Crystal, System, Theory, Remark, Vibrational frequency of F in the fixed host (lowest of three modes) [cm⁻¹], Vibrational frequency of F in the fixed host (middle of three modes) [cm⁻¹], Vibrational frequency of F in the fixed host (highest of three modes) [cm⁻¹]
added fluorine atom in amorphous Ta2N, "one cell, ground-state site, nearby Ta at 2.15, 2.19 and 2.26 Å", r²SCAN, a learned potential made the glass, 275, 331, 399